{"compound": "B2BeGeN4(110)", "space_group": "No. 82", "method": "r²SCAN", "remark": "may be polar", "surface energy [J/m2]": 2.6}